Calculated properties

HSE06 predicts that a (11-20)-oriented surface of BeSnAs2 (beryllium tin arsenide) (space group R3m) (6.0 Å slab) has a VBM depth below vacuum of 5.42 eV. PBEsol predicts that a (11-20)-oriented surface of HgZnSe2 (mercury zinc selenide) (space group P3m1) (4.1 Å slab) has a VBM depth below vacuum of 5.81 eV.